Calculated properties

formula	case	method	remark	C_Q (e²qQ/h) of ²H [MHz]	EFG asymmetry parameter η
amorphous InGaZnO$_4$ with a low mass density of 5.24 g cm⁻³	H atom (of a hydroxyl; nearest O at 0.993 and 1.75 Å; its O has Ga at 1.88 Å (which has 4 O), In at 2.15 Å (5 O)) at an O vacancy holding two H (charge +2; as one H on metal and a hydroxyl; the missing O was bonded to 2 In and 2 Zn; nearest metals Zn at 1.9 Å, Zn at 2.0 Å, In at 2.3 Å, In at 2.7 Å and Ga at 3.5 Å)	r2SCAN meta-GGA	such values missed their lab check, which had only other elements; a learned potential made the glass	0.211	0.13